{"compound": "Ba5Ca", "space_group": "#123", "system": "neutral He interstitial defect (He_i), supercell of 24 atoms", "method": "TM", "electronic density of states near the Fermi level (within about 0.4 eV) [states/eV per atom]": 1.533}
{"compound": "Mg3Y3Zn2Al", "space_group": "P31m", "system": "neutral Zn vacancy, 27-atom cell", "method": "DFT (LDA)", "electronic density of states near the Fermi level (within about 0.4 eV) [states/eV per atom]": 0.762}
{"compound": "TaNbInC", "space_group": "#187", "system": "Zr substituting for Ta (Zr_Ta), 1 out of 8", "method": "DFT-HSE06", "electronic density of states near the Fermi level (within about 0.4 eV) [states/eV per atom]": 0.337}
{"compound": "Ba4AgIn", "space_group": "P4/mmm", "method": "PBEsol+D3(BJ)", "electronic density of states near the Fermi level (within about 0.4 eV) [states/eV per atom]": 1.059}